Computed values

## Pt6Si2As [I4/mmm]
DFT-r2SCAN results
volume: 16 Å³/atom

## MnSrO4 [P21/c]
DFT-r2SCAN results
volume: 14 Å³/atom